Computed values

r2SCAN+rVV10 gives a single Ta adatom on Cu(111) under 3% of biaxial tension a nearest-neighbor Cu distance at the saddle point of the minimum-barrier hop of 2.43 Å, an adatom z coordinate at the saddle point of the easiest hop, with the clean surface's topmost atom at z = 0 of 1.81 Å, a Bader charge at the transition state for the most favourable hop of 0.62 e and a Hirshfeld spin moment (absolute value) of the diffusing adatom at the top of the lowest hopping barrier of 2.07 μB.